DFT results

## ordered PtTe0.75S0.25Se, 2D sheet
GGA-PBEsol results
average nearest-neighbor distance: 2.504 Å
height difference Δz between the highest and lowest atoms: 2.773 Å
a-axis lattice constant: 7.547 Å
mean nearest-neighbour (NN) distance of sulfur for a coordination number of 3: 2.385 Å
mean nearest-neighbour (NN) distance of tellurium for a coordination number of 3: 2.629 Å